DFT results

| Formula | Space group | Case | Functional | Remark | Result |
|---|---|---|---|---|---|
| α-aluminum(III) oxide | - | vanadium substituting for aluminum, spin magnetic moments of 0 and 1 μB in charge states +2 and +1, respectively | HSE06 | such barriers missed their lab check, and real ones can be far lower | Eb,p (classical, CC diagram, q = +1 before capture) 0.01 eV; hole capture barrier from Marcus theory (initial charge state +1) 0.00 eV |
| 4H-carborundum | P6₃mc | C_Si-F_C pair, hk configuration, Si(h) and C(k) sites, total magnetic moment 1 μ_B for q = 0 and 0 μ_B for q = -1 | r²SCAN | from an extrapolated curve; such barriers missed their lab check, and real ones can be far lower | Eb,p (classical, CC diagram, q = -1 before capture) 1.01 eV |
| wurtzite gallium mononitride | P6₃mc | As_N-Nᵢ pair, spin magnetic moments of 1 and 0 μB in charge states +2 and +1, respectively | DD-r2SCAN | it has rearranged away from the named sites; one charge is never the lowest (negative U); the pair isn't bound at some charges; such barriers missed their lab check, and real ones can be far lower | classical barrier for electron capture at charge state +2 (configuration-coordinate diagram) 1.02 eV; non-radiative electron-capture barrier by Marcus theory, starting from charge state +2 1.14 eV; Eb,p (classical, CC diagram, q = +1 before capture) 0.28 eV; hole capture barrier from Marcus theory (initial charge state +1) 0.21 eV |
| HfZrO4 | Pc | La on Hf's site, net spin 1 μB at charge 0 and 0 μB at charge -1 | r²SCAN | the same atoms are lower as another defect; the host also self-traps holes; from an extrapolated curve; such barriers missed their lab check, and real ones can be far lower | Eb,p (classical, CC diagram, q = -1 before capture) 0.12 eV; hole capture barrier from Marcus theory (initial charge state -1) 0.16 eV |
| rhombohedral lanthanum aluminium oxide | - | v_O, spin magnetic moments of 0 and 1 μB in charge states +2 and +1, respectively | DD-r2SCAN | such barriers missed their lab check, and real ones can be far lower | classical barrier for electron capture at charge state +2 (configuration-coordinate diagram) 0.20 eV; non-radiative electron-capture barrier by Marcus theory, starting from charge state +2 0.19 eV; Eb,p (classical, CC diagram, q = +1 before capture) 1.79 eV; hole capture barrier from Marcus theory (initial charge state +1) 1.47 eV |
| monoclinic gallium sesquioxide | - | Be_Ga-v_O pair, mean bond lengths 1.84 Å to the 4 O neighbours of the Ga site and 1.91 Å to the 3 Ga neighbours of the O site, net magnetization 1 μB at charge 0 and 0 μB at charge -1, metastable configuration of charge -1 | DD-r2SCAN | one charge is never the lowest (negative U); the host also self-traps holes; such barriers missed their lab check, and real ones can be far lower | Eb,p (classical, CC diagram, q = -1 before capture) 1.40 eV |
| zinc-blende indium monophosphide | - | Nb_In, spin magnetic moments of 1 and 2 μB in charge states +1 and 0, respectively | HSE06 | from an extrapolated curve; such barriers missed their lab check, and real ones can be far lower | Eb,p (classical, CC diagram, q = 0 before capture) 0.41 eV |
| monoclinic HfO2 | P21/c | Si on Hf's site next to interstitial H, net spin 1 μB at charge 0 and 0 μB at charge -1 | HSE06 | one charge is never the lowest (negative U); one vibration describes it poorly; the host also self-traps holes; from an extrapolated curve; such barriers missed their lab check, and real ones can be far lower | Eb,p (classical, CC diagram, q = -1 before capture) 0.02 eV |
| bixbyite diindium trioxide | - | Hᵢ-Oᵢ pair, spin state with total moment 0 μB for defect charge +1 and 1 μB for defect charge 0, metastable form of the defect at charge +1 | HSE06 | a lower electronic state was found; one charge is never the lowest (negative U); one vibration describes it poorly; the host also self-traps holes; such barriers missed their lab check, and real ones can be far lower | Eb,p (classical, CC diagram, q = 0 before capture) 0.30 eV |
| diamond cubic elemental silicon | Fd3̄m | C_Si-Sb_Si pair, spin magnetic moments of 0 and 1 μB in charge states +1 and 0, respectively | HISS | the pair isn't bound at some charges; the carrier changes its orbital on the way; from an extrapolated curve; such barriers missed their lab check, and real ones can be far lower | classical barrier for electron capture at charge state +1 (configuration-coordinate diagram) 0.04 eV; non-radiative electron-capture barrier by Marcus theory, starting from charge state +1 0.06 eV; hole capture barrier from Marcus theory (initial charge state 0) 0.20 eV |
| baddeleyite (zirconium(IV) oxide) | - | Sc_Zr, spin state with total moment 2 μB for defect charge +1 and 1 μB for defect charge 0, metastable form of the defect at charge 0 | HISS | the same atoms are lower as another defect; the host also self-traps holes; from an extrapolated curve; such barriers missed their lab check, and real ones can be far lower | Eb,p (classical, CC diagram, q = 0 before capture) 0.04 eV; hole capture barrier from Marcus theory (initial charge state 0) 0.04 eV |
| β-trisilicon tetranitride | P6₃/m | Al_Si-Hᵢ pair, spin magnetic moments of 1 and 0 μB in charge states -1 and -2, respectively | r²SCAN | one charge is never the lowest (negative U); it has rearranged away from the named sites; the pair isn't bound at some charges; one vibration describes it poorly; the carrier changes its orbital on the way; such barriers missed their lab check, and real ones can be far lower | classical barrier for electron capture at charge state -1 (configuration-coordinate diagram) 0.32 eV; non-radiative electron-capture barrier by Marcus theory, starting from charge state -1 0.05 eV; hole capture barrier from Marcus theory (initial charge state -2) 0.09 eV |
| zinc-blende GaAs | F-43m | Ga on As's site, net spin 0 μB at charge 0 and 1 μB at charge -1 | DD-r2SCAN | the spin is unsure; such barriers missed their lab check, and real ones can be far lower | classical barrier for electron capture at charge state 0 (configuration-coordinate diagram) 0.15 eV |
| rutile titanium(IV) oxide | - | Ru_Ti, spin magnetic moments of 1 and 2 μB in charge states +3 and +2, respectively | HSE06 | depends on the cell's size; from an extrapolated curve; such barriers missed their lab check, and real ones can be far lower | classical barrier for electron capture at charge state +3 (configuration-coordinate diagram) 1.89 eV; non-radiative electron-capture barrier by Marcus theory, starting from charge state +3 1.58 eV |
| hexagonal lanthanum sesquioxide | - | Ti_La, spin magnetic moments of 0 and 1 μB in charge states -1 and -2, respectively | HISS | the spin is unsure; a lower electronic state was found; such barriers missed their lab check, and real ones can be far lower | classical barrier for electron capture at charge state -1 (configuration-coordinate diagram) 0.07 eV; non-radiative electron-capture barrier by Marcus theory, starting from charge state -1 0.07 eV |
| rutile tin(IV) oxide | P4₂/mnm | Co_Sn, spin state with total moment 1 μB for defect charge 0 and 2 μB for defect charge -1, metastable form of the defect at charge -1 | HSE06 | a lower electronic state was found; from an extrapolated curve; such barriers missed their lab check, and real ones can be far lower | classical barrier for electron capture at charge state 0 (configuration-coordinate diagram) 0.03 eV |
| wurtzite zinc monoxide | - | Na_Zn-v_O pair, spin magnetic moments of 1 and 0 μB in charge states 0 and -1, respectively | HSE06 | one charge is never the lowest (negative U); such barriers missed their lab check, and real ones can be far lower | classical barrier for electron capture at charge state 0 (configuration-coordinate diagram) 0.07 eV; non-radiative electron-capture barrier by Marcus theory, starting from charge state 0 0.06 eV; Eb,p (classical, CC diagram, q = -1 before capture) 0.29 eV; hole capture barrier from Marcus theory (initial charge state -1) 0.20 eV |
| CuAu-type InGaAs₂ | - | Rh_Ga, spin magnetic moments of 1 and 2 μB in charge states +1 and 0, respectively | r²SCAN | the spin is unsure; from an extrapolated curve; such barriers missed their lab check, and real ones can be far lower | Eb,p (classical, CC diagram, q = 0 before capture) 0.03 eV |
| alpha-quartz silicon(IV) oxide | - | v_Si-Hᵢ pair, spin state with total moment 1 μB for defect charge 0 and 0 μB for defect charge -1, metastable form of the defect at charge -1 | HISS | the carrier moves to other atoms on the way, and a lower barrier may exist; one vibration describes it poorly; such barriers missed their lab check, and real ones can be far lower | Eb,p (classical, CC diagram, q = -1 before capture) 2.11 eV; hole capture barrier from Marcus theory (initial charge state -1) 0.58 eV |